| Formula | Symmetry | Functional | Result | expt. |
|---|---|---|---|---|
| Ni₄GeSi₃ | R3 | vdW-DF-cx | density of states within about 0.2 eV of the Fermi level 0.357 states/eV per atom | - |
| Bi₂As₄SeTe₈ | Cm | r2SCAN+rVV10 | mean electron mass 0.09 m_e | - |
| Ti₃YBa₂O₈ | P4/mmm | GGA-PBE | lattice constant a 3.988 Å; lattice constant c 11.53 Å; density 5.749 g/cm³; mean distance to the nearest neighbour 2.138 Å; shortest distance from Ti to its first shell of neighbours 1.962 Å; longest distance from Ti to its first shell of neighbours 2.109 Å | - |
| TaN (tantalum mononitride) | P6₃mc | GGA-PBE | energy of formation -0.8 eV/atom | TaN (hexagonal): formation enthalpy = -251 kJ/mol (298 K) |